Simulation summary

When Sr2Ca2PBiO (I4mm, no. 107) is calculated with SevenNet-0+D3(BJ) (machine-learned potential), the volume is 25.8 Å³/atom.

We ran PBEsol on Ca2KCsP2 (P4mm, no. 99) and found that its volume is 32.2 Å³/atom.

We ran HSE06 on PtZr3Hf3Sb2 (P-62m, no. 189) (ε_biax = +2% in the (0001) plane) and found that its volume is 22.0 Å³/atom.

We ran revTPSS on BeLiNaGeSe4 (I-4, no. 82) (uniaxial strain ε = -1% along [001]) and found that its volume is 23.1 Å³/atom.

We ran PBEsol on GeSiO4 (P-42_1m, no. 113) (ε_biax = +0.8% in the (100) plane) and found that its volume is 8.7 Å³/atom.

When Pt3ReY2Si4 (P-4m2, no. 115) (ε_biax = +4.5% in the (001) plane) is calculated with r2SCAN+SOC, the volume is 17.9 Å³/atom.

When Be2CdHgSe4 (I-42m) is calculated with PBEsol, the volume is 22.2 Å³/atom.

We ran LDA on CoAu2MgC (P4/mmm, no. 123) (remark: doubtful) and found that its volume is 13.8 Å³/atom.